formula & space group & system & functional & remark & result \\
\hline
alpha-Al2O3 & R-3c & As on O's site, net spin 0 μB at charge +3 and 1 μB at charge +2, in a metastable form at charge +3 & DD-r2SCAN & it has rearranged away from the named sites; one charge is never the lowest (negative U); such values missed their lab check & Franck–Condon relaxation energy in charge state +3 after a vertical transition from charge state +2 2.17 eV; Huang–Rhys factor in charge state +3, starting from the geometry of charge state +2 45; effective vibrational quantum ħΩ at charge +3 along the generalized coordinate Q between charge states +3 and +2 43 meV; Franck–Condon relaxation energy in charge state +2 after a vertical transition from charge state +3 2.47 eV; Huang–Rhys factor in charge state +2, starting from the geometry of charge state +3 66; effective vibrational quantum ħΩ at charge +2 along the generalized coordinate Q between charge states +3 and +2 34 meV \\
HZO & Pc & Ti on the Hf site, net spin 1 μB at charge -1 and 2 μB at charge -2 & r²SCAN & from an extrapolated curve; such values missed their lab check & Franck–Condon relaxation energy in charge state -2 after a vertical transition from charge state -1 0.59 eV; Huang–Rhys factor in charge state -2, starting from the geometry of charge state -1 10 \\